Calculated properties

Compound & System & Theory & Remark & Thermochemical threshold E$_{th}$(0 K) [eV] \\
\hline
gas-phase dissociative ionization e⁻ + Mo(C2Me2)(CO)5 → Mo(CO)5⁺ + MeC≡CMe + 2 e⁻ & C2Me2: 2-butyne & r²SCAN-D4//ωB97X-D3(BJ) & not checked against measurements & 9.62 \\